compound; space group; theory; result
sodium hexafluoroplatinate; P321; DFT-r2SCAN; "nearest neighbours (Pt–F) 1.94 Å; nearest neighbours (Na–F) 2.22 Å"
C₁₄H₁₃N₃O₆; P2₁; r²SCAN+rVV10; "nearest neighbours (H–N) 1.04 Å; nearest neighbours (C–H) 1.08 Å; nearest neighbours (O–N) 1.22 Å; nearest neighbours (C–O) 1.24 Å; nearest neighbours (C–C) 1.38 Å"
Y₃Cu₂CmO₈; P4mm; r²SCAN+U; "nearest neighbours (Cu–O) 1.93 Å; nearest neighbours (Y–O) 2.24 Å; nearest neighbours (Cm–O) 2.30 Å"
Rh₉Zr₃Y₃Si₂; P-62m; DFT-r2SCAN; "nearest neighbours (Rh–Si) 2.41 Å; nearest neighbours (Zr–Rh) 2.67 Å; nearest neighbours (Y–Si) 2.97 Å"
Nb₃TaTi; C2/m; DFT-r2SCAN; "nearest neighbours (Nb–Nb) 2.78 Å; nearest neighbours (Ta–Nb) 2.83 Å; nearest neighbours (Ti–Nb) 2.86 Å"
C₉H₆CoN₈O₂; C2; r²SCAN+rVV10; "nearest neighbours (C–H) 1.08 Å; nearest neighbours (C–N) 1.16 Å; nearest neighbours (O–N) 1.28 Å; nearest neighbours (C–C) 1.37 Å; nearest neighbours (Co–O) 2.02 Å; nearest neighbours (Co–N) 2.06 Å"
triiron silicide; P6₃/mmc; DFT-r2SCAN; "nearest neighbours (Fe–Fe) 2.49 Å; nearest neighbours (Fe–Si) 2.52 Å"
VRb₃O₃Se; P2₁/m; DFT-r2SCAN; "nearest neighbours (V–O) 1.69 Å; nearest neighbours (V–Se) 2.38 Å; nearest neighbours (Rb–O) 2.78 Å"